Simulation summary

Q: What does r²SCAN give for triclinic Bi6 O20 Pb1 S3 (space group P-1)?
A: The average volume per atom is 13 Å^3/atom.

Task: estimate the r²SCAN result for LiBiMg7Sn3O16 (space group P1).
Answer: average volume per atom 12 Å^3/atom

Task: estimate the r²SCAN result for orthorhombic La1 Pd1 (space group Cmcm).
Answer: average volume per atom 26 Å^3/atom

Task: estimate the r²SCAN result for tetragonal Ga1 Ni1 Si1 (space group P4/mbm).
Answer: average volume per atom 13 Å^3/atom

Q: What does r2SCAN+rVV10 give for rhombohedral Na2 Nb1 Se2 (space group R3m)?
A: The average volume per atom is 23 Å^3/atom.

Q: What does r²SCAN give for monoclinic K1 O5 V2 (space group C2/m)?
A: The average volume per atom is 15 Å^3/atom.

Q: What does r2SCAN+U give for orthorhombic B2 Mo1 O6 (space group Pmn21)?
A: The average volume per atom is 12 Å^3/atom.

Task: estimate the r²SCAN result for rhombohedral B6 Mo1 O12 (space group R-3).
Answer: average volume per atom 11 Å^3/atom

Task: estimate the r²SCAN result for Aurivillius-phase SBTi (space group Cmc21).
Answer: average volume per atom 13 Å^3/atom

Task: estimate the r²SCAN result for tetragonal Cu1 Mg10 Si1 Y2 (space group P4/nmm).
Answer: average volume per atom 22 Å^3/atom

Task: estimate the r2SCAN+rVV10 result for orthorhombic Ba3 Cs1 O13 Rb1 Rh1 Ta3 (space group Cmcm).
Answer: average volume per atom 15 Å^3/atom

Q: What does r²SCAN give for cubic Hf2 Os1 Ta1 (space group Fm-3m)?
A: The average volume per atom is 18 Å^3/atom.